DFT results

Compound	Space group	System	Functional	Remark	Specific surface energy [J/m2]
MnCo4Ga5 intermetallic	P4/mmm	(110) facet, 5.9 Å thin film	r2SCAN	doubtful: the cell isn't fully relaxed	1.46
K2NiF4-type Ba2ZrO4(100) surface	-	4.2 Å thin film	r2SCAN+D3(BJ)-ATM	-	0.90
RaMg2S3 (radium magnesium sulfide)	Immm	(010) facet, 13.0 Å thin film	r2SCAN	-	0.49
CaAgGe2 (calcium silver germanide)	P21/m	(010) facet, 8.5 Å thin film	vdW-DF2	doubtful: it includes the strain energy of another functional's geometry	0.52
Zr2Ni4InGa	P-3m1	(10-10) surface, 7.2 Å film	HSE06	doubtful: it includes the strain energy of another functional's geometry	2.15
IrRh3 intermetallic	Pmmm	(110) facet, 10.9 Å thin film	r2SCAN	-	2.34
AgAlO2 (silver aluminum oxide)	I-42d	(110) facet, 5.2 Å thin film	r2SCAN+D3(BJ)	doubtful: it includes the strain energy of another functional's geometry	1.69
PdF3 (palladium fluoride)	P321	(10-10) facet, 15.6 Å thin film	HSE06	doubtful: it includes the strain energy of another functional's geometry	0.16
LiAlTe2 (lithium aluminum telluride)	I-42d	(110) facet, 11.2 Å thin film	HSE06	-	0.37
CaFeGe2O6	C2/c	(001) surface, 10.4 Å film	BLYP	doubtful: it includes the strain energy of another functional's geometry	0.66
Pd4As (palladium arsenide)	P-421c	(001) facet, 11.3 Å thin film	HSE06	doubtful: it includes the strain energy of another functional's geometry	1.48
BaCaCdAs2	Cmc21	(110) surface, 8.6 Å film	BLYP	doubtful: it includes the strain energy of another functional's geometry	0.59